Calculated properties

CaMgZn₂Al₂ (P-3m1, no. 164), Ag on the Zn site (Ag_{Zn}), sublattice concentration 1/12 by HSE06 hybrid DFT -> energy of substitution -0.08 eV
La₅Pt₂ (C2/c, no. 15) by PET-OMAD-S (machine-learned potential) (remark: without LO-TO splitting) -> top zone-centre optical mode 136 cm^-1
Nb₃Mo₂ (I4/mmm, no. 139), neutral vacancy on the Mo sublattice (V_{Mo}), Mo-rich environment, 25 atoms per supercell by PET-OMAD-S (machine-learned potential) -> defect formation energy 2.74 eV
Ba₂SiSSe₃ (P2₁/m, no. 11), neutral vacancy on the Se sublattice (V_{Se}) (site 2 of 2), 28-atom supercell by PBE0-1/3 -> calculated largest Eg near the Fermi energy 4.194 eV, calculated HOMO-LUMO energy gap ΔEHL 4.194 eV
ordered CdSe₀.₇₅Te₀.₂₅ (Pm, no. 6), As on the Se site (As_{Se}) (site 3 of 3), sublattice concentration 1/12 by MACE-MPA-0 (machine-learned potential) -> energy of substitution 1.20 eV
BaPtP₂ (P2/m, no. 10), Pd on the Pt site (Pd_{Pt}), sublattice concentration 1/8 by r2SCAN meta-GGA -> average DOS within approximately ±0.4 eV of the Fermi level 0.117 states/eV per atom
K2MgH4 (I4/mmm) by HSE06 hybrid DFT -> calculated direct gap Eg,dir 4.932 eV
TmPd₂In (Fm-3m, no. 225), Cd on the In site (Cd_{In}), Cd doping level: 25% by DFT (PBEsol) -> average DOS within approximately ±0.4 eV of the Fermi level 2.084 states/eV per atom, spin polarization ratio near the Fermi energy -75.24 %, total magnetization of the cell 5.994 Bohr magnetons, largest atomic spin magnetic moment 1.469 Bohr magnetons
Rb₃NbSe₃Te (R3m, no. 160), neutral Nb-on-Te antisite defect (Nb_{Te}), 32-site supercell, all Δμ = 0 relative to the elemental phases by r2SCAN meta-GGA -> defect formation energy 7.27 eV
Sc₄PSe₂S (P2/m, no. 10), Cl on the S site (Cl_{S}), sublattice concentration 1/4 by HSE06 hybrid DFT -> average DOS within approximately ±0.4 eV of the Fermi level 0.365 states/eV per atom
La2Ru2Zn (C2/m), neutral Zn interstitial, 30-atom cell, from the pure elements by HSE06 hybrid DFT (remark: doubtful: it includes the strain energy of another functional's geometry) -> defect formation energy 1.22 eV
CoAl₆Ge₂ (10-10) (P-62m, no. 189), t_film = 17.2 Å by r2SCAN meta-GGA -> ⟨dNN⟩ 2.468 angstrom, film thickness measured between the outermost atomic centers 15.68 angstrom, shortest nearest-neighbor distance 2.398 angstrom
Sr2ZnSbP (Ima2) by r2SCAN meta-GGA -> cell volume per atom 28.7 A^3/atom
ZrTi3C2S2 (P3m1), (11-20) surface, 4.8 Å film by r2SCAN meta-GGA -> average DOS within approximately ±0.2 eV of the Fermi level 0.388 states/eV per atom
La₄SbN₂ (P2₁/m, no. 11), neutral vacancy on the La sublattice (V_{La}) (16-fold site), 28-atom supercell by DFT (PBEsol) -> average DOS within approximately ±0.4 eV of the Fermi level 0.586 states/eV per atom
BaIrPtGa₂ (100) (P4/nmm, no. 129), t_film = 8.7 Å by optB88-vdW -> average DOS within approximately ±0.2 eV of the Fermi level 0.433 states/eV per atom
In₂AlSb₃ (010) (Cm, no. 8), t_film = 11.5 Å by HSE12s+SOC -> WF 4.43 eV
Ti₃V (010) (Cmcm, no. 63), t_film = 8.4 Å by DFT (PBEsol) -> average DOS within approximately ±0.2 eV of the Fermi level 1.577 states/eV per atom
Ba2YMoO6 (Fm-3m), Sn substituting for Mo, 1 in 4 by r2SCAN meta-GGA -> energy of substitution 0.45 eV
PtInF₆ (C2/m, no. 12) by rVV10 -> cell volume per atom 14.5 A^3/atom
Mg₂CeSi₂ (P4/mmm, no. 123) by PBEsol+U+SOC -> total magnetic moment per atom 0.09 μB per atom
ZrSnS4 (Pmc21), sheet, 2 layers by HSE06+D3 -> cleavage energy 0.23 J/m²
WTe₂, 2D sheet by revTPSS -> ionization potential 4.83 eV
Li₃SbNi₂O₆ (010) (C2/m, no. 12), t_film = 4.5 Å by DFT (PBEsol) -> total magnetic moment per atom 0.33 μB per atom